{"formula": "Co(CO)3(NO)* → Co(CO)2(NO)* + CO* on Co/Si-terminated CoSi2(110)", "xc": "r2SCAN+rVV10//rev-vdW-DF2", "remark": "the same calculation in rev-vdW-DF2 missed its lab check; a bond is so stretched that an adsorbate may be little more than its pieces; a ligand is bound by another atom than usual; the barrier may be far too high, as the path may not begin at the reactant's lowest pose; it probably has a faster way to split; the saddle is mainly another motion than the bond's breaking", "intrinsic activation energy of the surface step, from the adsorbed reactant [eV]": 0.54}
{"formula": "SiH2I2* → SiHI2* + H* on the Si-terminated NiSi2(111) surface with 1.7 PF3/nm² preadsorbed", "case": "periodic surface cell of 1.15 square nanometres", "xc": "harmonic transition-state theory on rev-vdW-DF2", "remark": "this method missed its lab check on clean surfaces' barriers; any barrier to entering the layer is left out", "base-10 logarithm of the reaction probability per incident gas molecule at 300 °C, if not blocked by the layer": -3.9}
{"formula": "rhodium silicide (110)", "sg": "P213", "case": "B20 structure, 16.6 Å slab, relaxed in the 1×1 cell, cut between atomic planes 0.44 Å apart, with Si outermost on both sides, for the Si atom 0.56 Å below the outermost atom", "xc": "r²SCAN", "z − z_bulk (z along the outward surface normal) [Å]": -0.08, "magnitude of the lateral shift from the unrelaxed bulk position [Å]": 0.09, "net Bader charge [e]": 0.62, "d_min(Si-Rh) [Å]": 2.402}
{"formula": "β-phase Si3N4(0001) at coverages of 6.0 NH2 nm⁻² and 6.0 NH nm⁻²", "case": "reaction Ta-N-H* + BCl3 → Ta-N-BCl2* + HCl (next cycle's ligand exchange; following N-H* + TaCl5 → N-TaCl4* + HCl and then N-TaCl4* + NH3 → N-TaCl3(NH2)* + HCl and then N-TaCl3(NH2)* + NH3 → N-TaCl2(NH2)2* + HCl and then N-TaCl2(NH2)2* + NH3 → N-TaCl(NH2)3* + HCl and then N-TaCl(NH2)3* + NH3 → N-Ta(NH2)4* + HCl; the grafted Ta is bonded to one NH of the surface), computational cell spanning 1.50 nm^2", "xc": "HSE06-D3(BJ)//r2SCAN+rVV10", "remark": "r2SCAN+rVV10 missed its lab check on barriers", "barrier height ΔE‡ referenced to the adsorbed reactant state [eV]": 1.00, "TS energy relative to isolated reactants [eV]": -1.23, "E_b,rev from an intermediate state [eV]": 0.82, "effective activation barrier E_eff (maximum height of any state above any preceding state, desorption included) [eV]": 1.57}